First-principles data

Ti3ZnN in No. 63 by DFT (r2SCAN) => density 5.48 g/cm³, energy above competing phases -25 meV/atom, cohesive energy 5.07 eV/atom, states at Fermi level 0.66 per eV per atom
Mn3TeCl10 in No. 34 by r2SCAN+rVV10 => density 3.25 g/cm³, energy above competing phases 49 meV/atom, cohesive energy 3.17 eV/atom
Y2CoVN4 in No. 5 by DFT (r2SCAN) => magnetic moment 0.00 μB per atom
Ta2Ni3CuAl2 in No. 224 by DFT (r2SCAN) => formation energy -0.38 eV per atom
Bi2WO6 (BWO) in No. 41 by hybrid DFT (HSE06) => calculated least direct gap 3.55 eV, calculated band gap with spin-orbit coupling 3.52 eV, density 9.12 g/cm³, energy above competing phases -37 meV/atom; vs experimental value: Bi2WO6 (Pca21): density = 9.5 g/cm³
YGa4N5 in No. 36 by DFT (r2SCAN) => density 5.98 g/cm³, energy above competing phases 47 meV/atom, cohesive energy 4.81 eV/atom
Ba3FeTiN4 in No. 11 by DFT (r2SCAN) => volume 20.2 Å³ per atom
MnFe6In3GaTiO18 in Pc by r2SCAN+U => gain of the lowest order found, collinear or not, over the try's own 6.6 meV per magnetic atom, gain of a non-collinear order with the crystal held 7.8 meV per magnetic atom, angle between the nearest spins that lie on no one line 174 °, gain of a non-collinear order over the lowest collinear one 6.6 meV per magnetic atom, gain of a non-coplanar order over the lowest flat or collinear one 0.0 meV per magnetic atom, lead of the lowest order, collinear or not, over parallel spins 170 meV per magnetic atom
Cs2SrSnI6 in No. 194 by DFT (r2SCAN) => formation energy -1.39 eV per atom
Ba3FeWN5 in No. 15 by DFT (r2SCAN) => density 6.47 g/cm³, energy above competing phases -28 meV/atom, cohesive energy 5.24 eV/atom
Co6InN3 in No. 65 by DFT (r2SCAN) (remark: the magnetic order is undecided) => largest atomic moment 1.95 μB, magnetisation 0.72 T, size of the spin polarisation at Fermi level 54 %, lead of parallel spins over the best other order 0.0 meV per magnetic atom
CdMn4Se5 in No. 63 by hybrid DFT (HSE06) => calculated band gap 2.05 eV
Sr3NiZn2Sb4 in No. 2 by DFT (r2SCAN) => volume 28.3 Å³ per atom
LiAg2VO4 in No. 14 by DFT (r2SCAN) => volume 13.5 Å³ per atom
Fe3Al4Ge in No. 129, double counting: fixed, bands: pbesol, kelvin: 600 by PBEsol+DMFT at 600 K with a fixed double counting, paramagnetic => paramagnet's gap by DMFT 0.0 eV, mass enhancement by DMFT 1.56, electronic heat capacity coefficient γ by DMFT, per formula unit 9.9 mJ/(mol K²), paramagnet's largest lasting local moment along one axis by DMFT 0.33 μB, largest instantaneous local moment along one axis by DMFT 1.66 μB
NaCu(SO4)F in C2/c by DFT (r2SCAN) => density 3.61 g/cm³, energy above competing phases -8 meV/atom, cohesive energy 4.19 eV/atom
NaLi2MnAl3O7 in R3m by r2SCAN+U => bulk modulus 144 GPa
Zn3NiS5 in No. 31 by r2SCAN+rVV10 => formation energy -0.77 eV per atom
SnCF8 in No. 7 by r2SCAN+rVV10 => volume 13.4 Å³ per atom
Nb2V5Cu3 in No. 10 by DFT (r2SCAN) => formation energy 0.04 eV per atom
La3Au5Si2 in No. 14 by DFT (r2SCAN) => magnetic moment 0.00 μB per atom
Cu2VO3 in No. 12 by r2SCAN+U => formation energy -1.46 eV per atom
NiCo3S4 in No. 12 by r2SCAN+rVV10 => magnetic moment 0.00 μB per atom
SrScO in No. 63 by DFT (r2SCAN) => formation energy -2.09 eV per atom